Compound, Space group, Case, Theory, Remark, Absorption onset (α = 1 μm⁻¹) [eV]
NbRbB6O12, R-3c, "gap: HSE06, wavelength: 196, thickness: 500", "r2SCAN+rVV10 with independent particles and HSE06's gap, where absorption reaches 1 per μm", -, 5.74
BeOHF, Pmn21, "gap: G0W0, wavelength: 157, thickness: 500", "r2SCAN with independent particles and G0W0's gap, where absorption reaches 1 per μm", "by direct transitions alone, 0.20 eV above the indirect gap", 10.79
CdNaP, P4/nmm, -, "r2SCAN+rVV10 with independent particles and HSE06's gap, where absorption reaches 1 per μm", -, 1.02
ThRaTe4, P21, "gap: G0W0, wavelength: 1064, thickness: 500", "r2SCAN+rVV10 with independent particles and G0W0's gap, where absorption reaches 1 per μm", "by direct transitions alone, 0.63 eV above the indirect gap", 1.36